Calculated properties

- InGaZnO4 in the amorphous phase, O atom (bonded to 3 In and 1 Zn; 3.55 Å from the defect) at interstitial H (charge -1; as a hydroxyl; nearest metals Zn at 2.4 Å, In at 2.6 Å, In at 2.6 Å, Zn at 2.8 Å and In at 3.2 Å): LAK on r²SCAN geometries (remark: such values missed their lab check; a learned potential made the glass; it may ionize in a larger cell; metals trap two of the electrons, and in HSE06 such forms are almost never as stable as charge +1; includes a lasting rearrangement of the glass; the sign means little, as η is near 1) quadrupole coupling C_Q of ¹⁷O 2.12 MHz